Calculated properties

The etch step (*O)3Si(CH3) + HCl(g) → (*O)3SiCl + CH4(g) (HCl replacing CH3) on α-cristobalite SiO2(101) with 4.9 Si-CH3 per nm² (1.63 nm² cell) was studied in r2SCAN+rVV10, where its Si-Cl distance at the transition state (a bond that the reaction forms) equals 2.64 Å, its C-H distance at the transition state (a bond that the reaction forms) equals 1.20 Å, its Cl-H distance at the transition state (a bond that the reaction breaks) equals 1.87 Å, its Si-C distance at the transition state (a bond that the reaction breaks) equals 2.21 Å and its lower bound on the transition state's imaginary frequency equals 309 cm-1. Ru(hfac)2 adsorbed on Ru(0001) (hfac: hexafluoroacetylacetonate) was studied in rev-vdW-DF2 (remark: this method missed its lab check), where its formation energy (against Ru(s), H2O(g), CH4(g), HF(g) and H2(g)) equals 16.34 eV. An O atom (bonded to 2 In and 1 Ga; 2.71 Å from the defect) at an O vacancy holding two H (charge 0; as two H on metals; the missing O was bonded to 2 Ga and 1 Zn; nearest metals Ga at 1.7 Å, Ga at 1.9 Å, Zn at 2.0 Å, Zn at 3.8 Å and In at 3.9 Å) in amorphous InGaZnO4 was studied in LAK on r2SCAN geometries (remark: such values missed their lab check; a learned potential made the glass), where its quadrupole coupling C_Q of ¹⁷O equals 3.79 MHz. Within r2SCAN+rVV10, the reaction MoO2Cl2 → MoO2Cl* + Cl* at a full inhibitor layer of 1,2,4-triazole (bound by triazole → C2H3N3*; 2.6 per nm²) on bare (110) face of molybdenum (lateral cell area: 1.54 nm²) is found to have a Bader charge of the reacting Cl atom at the transition state of -0.64 e. Within r2SCAN, a nearest-neighbor Ti_{Hf}–C_{O} pair in ferroelectric orthorhombic hafnium(IV) oxide (charge -2, at a 4-fold site of O, C1 symmetry, atom: the defect's C, with 1 Ti, 3 Hf and 4 O as neighbours) is found to have an on-site force constant (stiffest axis, with all other atoms held) of 30.4 eV/Å², an on-site force constant (middle axis, with all other atoms held) of 18.9 eV/Å² and an on-site force constant (softest axis, with all other atoms held) of 15.9 eV/Å². Within r2SCAN, C1-structure NiSi2(111) with Si termination and one O adatom per simulation cell (cleaved so that the top layer lies 0.78 Å above the next layer, (Ni), surface cell of 151 Å²) is found to have a mean Si-O bond length between added atoms and the substrate of 1.54 Å. A nearest-neighbor Vac_{O}–N_{O} pair in baddeleyite (zirconium(IV) oxide) (charge 0, spin 1/2, on the O site with 4 Zr at a mean 2.21 Å and the O site with 3 Zr at a mean 2.09 Å, about C1 symmetry, nucleus: Zr with 6 O at 2.08 to 2.28 Å and 1 N at 2.21 Å, 6.23 Å from the atom with the most spin) was studied in DD-PBE0 on HSE06 geometries (remark: hardly checked against measurements for such a metal; the orbital term is left out, and may be large; the isotropic part lacks core polarization), where its axial ⁹¹Zr hyperfine coupling b (A∥ = a + 2b) equals -0.91 MHz. H2 adsorbed on Si(100)-(2×1), with one H on each dimer atom, carrying the product of MoO2Br2 → MoOBr2(H)* + O* (with what it took from the surface in brackets) (lateral cell area: 1.18 nm²) was studied in r2SCAN+rVV10, where its change in the cell's dipole moment on adsorption (positive if its positive end points outward) equals 0.02 e Å, its zero-point correction to the adsorption energy equals 0.04 eV and its harmonic entropy of adsorption (250 °C, 1 bar) equals -59 J/(mol K). Within PBEsol, the band of the antisymmetric Mo-F stretch of F bonded to Mo (mixed with the bend of OH bonded to two Al; the lower in wavenumber of 2 such; one mode per cell) at the reacting site after the step O-H* + MoF6 → O-MoF5* + HF on surface-hydroxylated α-Al2O3(0001) with bridge-bonded OH at an areal density of 15.3 nm⁻² (lateral cell size 1.4 nm²) (remark: the product may have lower forms) is found to have a mean length of the stretching bonds of 1.884 Å.